Simulation summary

RP-phase Sr2TiO4 co-doped with 2 La at the Sr site and 2 Al at the Ti site per 4 f.u., lowest arrangement found, stress-free, space group Pmma, the ideal Ruddlesden-Popper cell's axes a ≤ b by PBEsol on r²SCAN+rVV10 geometries (remark: this method missed its lab check) => high-frequency dielectric constant along a 4.58, ε∞ along b 4.58, clamped-ion dielectric constant in the c direction 4.57
anatase cell of 8 TiO2 units in which lanthanum replaces 4 of the titanium atoms and 2 oxygen atoms are missing, space group P21/c, lowest-energy configuration sampled, fully relaxed at zero pressure, a ≤ b in the parent anatase frame by LDA (remark: the same calculation in PBEsol on the r2SCAN+rVV10 structure missed its lab check; the anatase cell is probably only metastable; the anatase cell is partly reconstructed) => high-frequency dielectric constant along a 4.35, ε∞ along b 4.18, clamped-ion dielectric constant in the c direction 4.38
perovskite (BaTiO3)_8 containing 4 substitutional Hf at Ti positions, one SQS supercell, zero stress, Cc symmetry, apc ≤ bpc ≤ cpc by PBEsol (remark: the same calculation in PBEsol on the r2SCAN+rVV10 structure missed its lab check) => high-frequency dielectric constant along a 5.27, ε∞ along b 5.24, clamped-ion dielectric constant in the c direction 5.24
rutile-type TiO2, (001) thin film, +3% in-plane biaxial strain, I-4 structure, parent rutile axes a ≤ b by LDA (remark: the same calculation in PBEsol on the r2SCAN+rVV10 structure missed its lab check) => high-frequency dielectric constant along a 6.75, ε∞ along b 6.75, clamped-ion dielectric constant in the c direction 8.67
TiO2 (anatase, 8 f.u.) with 2 of the Ti sites occupied by Al and 1 of the O sites vacant, lowest arrangement found, (101) film at +2% biaxial strain, space group P-1, the ideal anatase cell's axes by LDA (remark: the same calculation in PBEsol on the r2SCAN+rVV10 structure missed its lab check; for one orientation of the dopants) => high-frequency dielectric constant along a 5.66, ε∞ along b 5.58, clamped-ion dielectric constant in the c direction 5.60
anatase GeO2, stress-free, space group I41/amd, the ideal anatase cell's axes a ≤ b by PBEsol on r²SCAN+rVV10 geometries (remark: this method missed its lab check) => high-frequency dielectric constant along a 3.97, ε∞ along b 3.97, clamped-ion dielectric constant in the c direction 4.02
MgO in the rock-salt structure, coherently strained (111) film, biaxial ε∥ = +1%, R-3m symmetry, referred to pseudocubic axes with c ≥ b ≥ a by LDA (remark: the same calculation in PBEsol on the r2SCAN+rVV10 structure missed its lab check) => high-frequency dielectric constant along a 3.13, ε∞ along b 3.13, clamped-ion dielectric constant in the c direction 3.13
Ruddlesden-Popper Sr2TiO4 with 1 Pb for Sr in 4 formula units, stress-free, space group Cm, the ideal Ruddlesden-Popper cell's axes a ≤ b by LDA (remark: the same calculation in PBEsol on the r2SCAN+rVV10 structure missed its lab check) => high-frequency dielectric constant along a 5.58, ε∞ along b 5.55, clamped-ion dielectric constant in the c direction 5.14